Calculations on a neutral Zr vacancy (3-fold site) in Zr4CuN2 [P21/m] (28-atom cell) with r2SCAN meta-GGA yield an average displacement of first-nearest-neighbor atoms away from the defect site of 0.116 Å and a maximum atomic displacement in the host lattice of 0.153 Å.
With vdW-DF-C09, we obtain for a sheet of PH4I [P4/nmm] (2 layers) an ionization potential of 6.57 eV.
With HSE06 hybrid DFT, we obtain for a thin film exposing the (001) face of CuNiTe (thickness t ≈ 12 Å (ordered-cell indices), Mn substitution at the outermost Cu sites) a DOS within ~0.2 eV of E_F of 0.269 states/eV per atom, a spin polarisation of the electronic states near the Fermi level of 25.50 % and a largest local spin magnetic moment μ_spin of 4.297 μ_B.
With r2SCAN meta-GGA, we obtain for the (110) Co3Ga4Mn surface [#123] (film 7.9 angstroms in thickness) a DOS within ~0.2 eV of E_F of 0.463 states/eV per atom, a spin polarisation of the electronic states near the Fermi level of -18.00 % and a largest local spin magnetic moment μ_spin of 3.999 μ_B.